With DFT-r2SCAN, we obtain for Ni10Sn5P3 (space group P-1, #2) an elastic stiffness constant C11 of 234 GPa, an elastic stiffness constant C12 of 91.0 GPa, an elastic stiffness constant C13 of 101 GPa, an elastic stiffness constant C22 of 239 GPa, an elastic stiffness constant C23 of 104 GPa and an elastic stiffness constant C33 of 213 GPa.
With DFT-r2SCAN, we obtain for YRh3P2 (space group C2/m, #12) an absorptive part of the interband relative permittivity at 0.5 eV of 44, an absorptive part of the interband relative permittivity at 0.75 eV of 31, an absorptive part of the interband relative permittivity at 1 eV of 28, an absorptive part of the interband relative permittivity at 1.25 eV of 26, an absorptive part of the interband relative permittivity at 1.5 eV of 23 and an absorptive part of the interband relative permittivity at 2 eV of 23.
Calculations on ordered Mg0.5Cd0.5Se (space group R3m, #160) with r2SCAN+rVV10 yield an effective mass of electrons in the (001) plane of 0.16 m_e and an effective mass of electrons along the crystallographic c axis of 0.18 m_e.
Calculations on K2TaBr6 (space group P21/c) with r2SCAN+rVV10 yield a K 3p electron count per atom (filled states) of 6.0, a K 3p-band center vs. VBM (occupied states) of -14.26 eV, a Ta 5d electron count per atom (filled states) of 3.5, a Br 4p electron count per atom (filled states) of 5.4 and a Br 4p-band center vs. VBM (occupied states) of -3.77 eV.